Computed values

PBEsol predicts that La2TiTe (R-3m) (remark: not the ground state) has an energy of formation of -0.29 eV per atom.

r²SCAN gives AlNaS4Zn2 (#121) an energy of formation of -1.17 eV per atom.

PBEsol predicts that MgPb2SSe3Sn (#6) has an energy of formation of -0.67 eV per atom.

MS-PBEl gives Y5SbBi4 (Immm) an energy of formation of -1.04 eV per atom.